Computed values

- stibnite diantimony trisulfide in #62, Ti(i) center: DD-RSH-CAM (remark: this charge state isn't settled) distance from the Ti atom to its nearest neighbour, S (charge +4) 2.27 Å, distance from the Ti atom to its nearest neighbour, S (charge +3) 2.34 Å, distance from the Ti atom to its nearest neighbour, S (charge -3) 2.28 Å